Computed values

crystal  space group  case  method  remark  result
reaction Ir(hfac)(CO)2* → Ir(CO)2* + hfac* on Ir(211) precovered with 7.7 NH per nm²  -  1.82 nm² cell, hfac: hexafluoroacetylacetonate  harmonic transition-state theory on RPBE//rev-vdW-DF2  the barrier may be far too high, as the path may not begin at the reactant's lowest pose; DFT didn't follow the whole path; may be too fast, as any rise to the separated fragments isn't counted  log10 of the reaction probability per collision from the gas (300 °C, if the layer doesn't block it) -12.8
GaN(0001) with a mixed termination of 75% Ga–NH2 and 25% Ga–NH3, after Cl replaces 5.7 × 10¹⁴ NH2 per cm²  -  1.05 nm² slab cell  r²SCAN+rVV10  the polar slab has an unscreened field  number of broken back bonds in the cell 0
h-BN  P63/mmc  N on B's site next to a vacancy of B, at the measured lattice, charge 0, spin 1/2, about Cs symmetry, nucleus: N with 3 B at 1.44 to 1.49 Å, 2.46 Å from the atom with the most spin  DD-PBE0 on HSE06 geometries  -  isotropic ¹⁴N hyperfine coupling a 9.38 MHz; axial ¹⁴N hyperfine coupling b (A∥ = a + 2b) 1.47 MHz; net spin on the atom (in its Voronoi cell) 0.023 electrons
CaF2  Fm-3m  Na on Ca's site next to Y on Ca's site, in its lowest form at each charge  DD-r²SCAN  the supercell may bias an open shell's anisotropy; not checked against measurements  slope of the formation energy with tensile biaxial strain in the (001) plane (charge +1, Fermi level at the valence band top, minimum over orientations) -61 meV/%; slope of the formation energy with tensile biaxial strain in the (001) plane (charge +1, Fermi level at the valence band top, maximum over orientations) 12 meV/%; slope of the formation energy with tensile strain under uniaxial stress along [110] (charge +1, Fermi level at the valence band top, minimum over orientations) -24 meV/%; slope of the formation energy with tensile strain under uniaxial stress along [110] (charge +1, Fermi level at the valence band top, maximum over orientations) 3 meV/%
interstitial O near the interface of SiO2 on the polar faces of Al0.25Ga0.75N  -  0.5 Å into the amorphous SiO2 from interface 2, the N face, (000-1), of Al0.25Ga0.75N against SiO2, bonded to 1 Ga + 1 Si at charge +2, bonded to 1 Ga + 1 Si at charge -2  HISS  one site in one model; includes a wider rearrangement of the stack; the defect moves or rebonds away from this site; an unsure charge correction; its depth differs with its charge; the same calculation in HSE06 missed its lab check  transition level above valence band of Al0.25Ga0.75N (0/-2) 2.68 eV
the transition state of the gas-phase protolysis Pt(MeCp)(CH3)2I + HI → Pt(MeCp)(CH3)I2 + CH4  -  singlet path, step 2 of 2  ωB97X-D3(BJ)  -  H-C distance (bond that the reaction forms) 1.13 Å; H-C Mayer bond order (bond that the reaction forms) 0.79
dmap(ads) + H2O2(ads) → Hdmap(ads) + OOH(ads) on Cu(111)  -  Hdmap: 1-dimethylamino-2-propanol, dmap: 1-dimethylamino-2-propoxide  RPBE//rev-vdW-DF2  -  activation barrier from the separately adsorbed reactants 0.22 eV
indium(III) phosphide  -  vacancy–N defect pair (V_In–N_P), charge -2, spin 1/2, about Cs symmetry, nucleus: In with 4 P at 2.55 to 2.58 Å, 2.55 Å from the atom with the most spin  HSE  the isotropic part lacks core polarization  isotropic ¹¹⁵In hyperfine coupling a -99.9 MHz; axial ¹¹⁵In hyperfine coupling b (A∥ = a + 2b) -1.80 MHz